Simulation summary

When polar orthorhombic Hf0.5Zr0.5O2 (space group Pca2_1) with 3.12% of the cations replaced by Gd and 3.12% by Ta (stress-free, single Hf15Zr15GdTaO64 special quasirandom structure, lowest-barrier path found without constraints for polarization reversal in 32 formula units) is calculated with r2SCAN meta-GGA (remark: not checked against measurements), the switching barrier is 51.3 meV per formula unit. When wz-Al0.83Sc0.17N with a cation-site Ga concentration of 16.7% (0 GPa, one Al32Sc8Ga8N48 quasirandom supercell, spatially uniform +P to −P switching through P6_3/mmc) is calculated with DFT-LDA (remark: not checked against measurements), the switching barrier is 165.5 meV per formula unit and the energy of the reversed state relative to the start, with the dopants left in place is 2.0 meV per formula unit. When polar orthorhombic (Pca21) HfO2 with Al on 3.12% of the cation sites, Gd on 3.12% of the cation sites and compensating vacancies on 1.56% of the O sites (stress-free, one quasi-random Hf30AlGdO63 cell, uniform polarization reversal with the polar and spacer layers swapping roles) is calculated with DFT (PBEsol) (remark: not checked against measurements; another path to the same state is lower), the switching barrier is 80.2 meV per formula unit. When polar orthorhombic (Pca21) HfO2 with Ba on 3.12% of the cation sites and compensating vacancies on 1.56% of the O sites ((001) film, +2% biaxial strain, Hf31BaO63 SQS cell, homogeneous polarization switching with polar and spacer layers interchanged) is calculated with r²SCAN+rVV10 (remark: not checked against measurements), the switching barrier is 25.0 meV per formula unit, the energy of the reversed state relative to the start, with the dopants left in place is 19.3 meV per formula unit and the spontaneous polarization (half the charge switched along c) is 41.7 μC/cm². We ran DFT (PBEsol) on polar orthorhombic (Pca21) HfO2 with Lu on 6.25% of the cation sites and compensating vacancies on 1.56% of the O sites (stress-free, single Hf30Lu2O63 special quasirandom structure, lowest-barrier path found without constraints for polarization reversal in 32 formula units) (remark: not checked against measurements) and found that its switching barrier is 52.6 meV per formula unit. When polar orthorhombic ZrO2 (space group 29) with a cation-site Te fraction of 12.5% (stress-free, single Zr28Te4O64 special quasirandom structure, lowest-barrier path found without constraints for polarization reversal in 32 formula units) is calculated with DFT-LDA (remark: not checked against measurements), the switching barrier is 54.3 meV per formula unit. We ran r²SCAN+rVV10 on Hf0.5Zr0.5O2 (Pca2₁) ((001) film, -3% biaxial strain, Hf16Zr16O64 SQS cell, homogeneous polarization switching with polar and spacer layers interchanged) (remark: not checked against measurements) and found that its switching barrier is 68.5 meV per formula unit and its spontaneous polarization (half the charge switched along c) is 63.9 μC/cm². We ran HSE06 on r²SCAN+rVV10 geometries on polar Pca21 HfO2 containing 12.5 Al atoms per 100 cation sites and 3.12 compensating vacancies per 100 O sites (dopants successively filling adjacent cation sheets normal to [001]) (stress: 0, cell: Hf28Al4O62, polarization reversal path: lowest found without constraints, formula units switched: 32) (remark: not checked against measurements) and found that its switching barrier is 30.6 meV per formula unit. When polar orthorhombic (Pca21) Hf0.5Zr0.5O2 with Lu on 12.5% of the cation sites and compensating vacancies on 3.12% of the O sites (zero stress, one Hf14Zr14Lu4O62 SQS supercell, coherent switching, oxygen moving across the cation planes, Pbcm pathway) is calculated with HSE06 on r²SCAN+rVV10 geometries (remark: not checked against measurements), the switching barrier is 192.5 meV per formula unit. When polar orthorhombic Hf0.5Zr0.5O2 (space group 29) with a cation-site Ce fraction of 9.38% (zero stress, single Zr15Hf14Ce3O64 SQS, homogeneous polarization switching via the tetragonal phase) is calculated with DFT (PBEsol) (remark: not checked against measurements), the switching barrier is 39.5 meV per formula unit, the energy of the reversed state relative to the start, with the dopants left in place is 3.0 meV per formula unit and the spontaneous polarization (half the charge switched along c) is 50.1 μC/cm². We ran r²SCAN+rVV10 on wz-AlN with a cation-site In concentration of 16.7% ((0001) film, +1% biaxial strain, one Al40In8N48 SQS, lowest-barrier unconstrained switching path found, 48 f.u.) (remark: not checked against measurements) and found that its switching barrier is 92.3 meV per formula unit. When Sc-doped wurtzite AlN with Sc on 50% of cation sites, filling adjacent (0001) planes one after another (stress: 0, cell: Al24Sc24N48, polarization reversal path: lowest found without constraints, formula units switched: 48) is calculated with r²SCAN+rVV10 (remark: not checked against measurements; the path passes a structure below both polar states; its saddle is one of uniform reversal), the switching barrier is 35.4 meV per formula unit. When Zn-Hf co-doped wurtzite GaN with 25% Zn and 25% Hf on the cation sites (0 GPa, one Ga24Zn12Hf12N48 quasirandom supercell, spatially uniform +P to −P switching through P6_3/mmc) is calculated with DFT (PBEsol) (remark: not checked against measurements), the switching barrier is 178.4 meV per formula unit, the energy of the reversed state relative to the start, with the dopants left in place is -4.2 meV per formula unit and the spontaneous polarization (half the charge switched along c) is 115.8 μC/cm². We ran DFT-LDA on polar Pca2₁ ZrO2 with cation-site Nb and anion-site N fractions of 12.5% and 6.25% respectively (stress-free, single Zr28Nb4O60N4 special quasirandom structure, lowest-barrier path found without constraints for polarization reversal in 32 formula units) (remark: not checked against measurements) and found that its switching barrier is 36.4 meV per formula unit. We ran HSE06 on r²SCAN+rVV10 geometries on wz-GaN with a cation-site Lu concentration of 8.33% (Ga44Lu4N48 SQS (one configuration), (0001) film strained biaxially by +2%, homogeneous +P to -P or reverse switching through the layered hexagonal structure) (remark: not checked against measurements) and found that its switching barrier is 427.8 meV per formula unit. When polar orthorhombic (Pca21) HfO2 with Al on 6.25% of the cation sites and compensating vacancies on 1.56% of the O sites ((001) film, -2% biaxial strain, one Hf30Al2O63 SQS, lowest-barrier unconstrained switching path found, 32 f.u.) is calculated with r²SCAN+rVV10 (remark: not checked against measurements; the path passes a structure below both polar states), the switching barrier is 36.0 meV per formula unit. When wz-AlN with a cation-site La concentration of 16.7% (Al40La8N48 SQS (one configuration), (0001) film strained biaxially by -2%, homogeneous +P to -P or reverse switching through the layered hexagonal structure) is calculated with r2SCAN meta-GGA (remark: not checked against measurements), the switching barrier is 469.5 meV per formula unit, the energy of the reversed state relative to the start, with the dopants left in place is 11.1 meV per formula unit and the spontaneous polarization (half the charge switched along c) is 130.7 μC/cm². When polar orthorhombic (Pca21) ZrO2 ((001) film at +2% biaxial strain, uniform polarization reversal with the polar and spacer layers swapping roles) is calculated with r²SCAN+rVV10 (remark: not checked against measurements), the switching barrier is 40.3 meV per formula unit and the spontaneous polarization (half the charge switched along c) is 45.5 μC/cm². When polar orthorhombic Hf0.5Zr0.5O2 (space group 29) with a cation-site Ce fraction of 18.8% (zero stress, single Hf13Zr13Ce6O64 SQS, homogeneous polarization switching via the tetragonal phase) is calculated with HSE06 on r²SCAN+rVV10 geometries (remark: not checked against measurements), the switching barrier is 24.6 meV per formula unit. When polar orthorhombic HfO2 (space group Pca2_1) with 12.5% of the cations replaced by Al and 12.5% by Ta (stress-free, single Hf24Al4Ta4O64 special quasirandom structure, lowest-barrier path found without constraints for polarization reversal in 32 formula units) is calculated with DFT (PBEsol) (remark: not checked against measurements; the path passes a structure below both polar states), the switching barrier is 18.2 meV per formula unit. We ran r2SCAN meta-GGA on wurtzite Al0.83Sc0.17N with compensating vacancies on 2.08% of the cation sites and compensating vacancies on 2.08% of the N sites (stress-free, one quasi-random Al39Sc8N47 cell, uniform polarization reversal through the layered hexagonal structure) (remark: not checked against measurements) and found that its switching barrier is 126.5 meV per formula unit and its energy of the reversed state relative to the start, with the dopants left in place is 2.5 meV per formula unit. We ran r²SCAN+rVV10 on wz-AlN with a cation-site B concentration of 16.7% (Al40B8N48 SQS (one configuration), (0001) film strained biaxially by +3%, homogeneous +P to -P or reverse switching through the layered hexagonal structure) (remark: not checked against measurements) and found that its switching barrier is 257.5 meV per formula unit and its energy of the reversed state relative to the start, with the dopants left in place is 3.2 meV per formula unit. When polar orthorhombic (Pca21) HfO2 with Bi on 12.5% of the cation sites and compensating vacancies on 3.12% of the O sites (stress-free, single Hf28Bi4O62 special quasirandom structure, lowest-barrier path found without constraints for polarization reversal in 32 formula units) is calculated with r²SCAN+rVV10 (remark: not checked against measurements), the switching barrier is 33.1 meV per formula unit. We ran DFT-LDA on polar orthorhombic ZrO2 (space group Pca2_1) with 12.5% of the cations replaced by In and 12.5% by Nb (zero stress, single Zr24In4Nb4O64 SQS, homogeneous polarization switching via the tetragonal phase) (remark: not checked against measurements) and found that its switching barrier is 35.8 meV per formula unit, its energy of the reversed state relative to the start, with the dopants left in place is 0.2 meV per formula unit and its spontaneous polarization (half the charge switched along c) is 56.2 μC/cm².